Simulation summary

AgIr2Cu (P4/mmm) by PET-OMat-S (machine-learned potential) -> isotropic shear modulus μ (Hill approximation) 54.13 GPa, modulus of elasticity (Hill average) 148.3 GPa, single-crystal elastic constant C11 305.3 GPa, single-crystal elastic constant C12 170.3 GPa, single-crystal elastic constant C13 161.5 GPa, single-crystal elastic constant C33 189.7 GPa